DFT results

Task: estimate the r2SCAN+rVV10 result for the reaction RuCpEt(CO)2 → Ru(C5H5)(CO)2* + Et* (RuCpEt(CO)2 = dicarbonyl(cyclopentadienyl)(ethyl)ruthenium) on clean tungsten (110) surface (in-plane cell area 1.13 nm²).
Answer: atoms-in-molecules (AIM) charge of the reacting W atom at the transition state -0.01 e, atoms-in-molecules (AIM) charge of the reacting Ru atom at the transition state 0.59 e and atoms-in-molecules (AIM) charge of the reacting C atom at the transition state -0.38 e